Computed values

Task: estimate the r2SCAN on HSE06 geometries result for S on O's site next to a vacancy of O in monoclinic HfO2 (space group P21/c) (charge +1, spin 1/2, on the O site with 3 Hf at a mean 2.08 Å and the O site with 3 Hf at a mean 2.08 Å, about C1 symmetry, nucleus: Hf with 6 O at 2.03 to 2.28 Å and 1 S at 2.50 Å, 5.95 Å from the atom with the most spin).
Answer: net spin on the atom (in its Voronoi cell) 0.027 electrons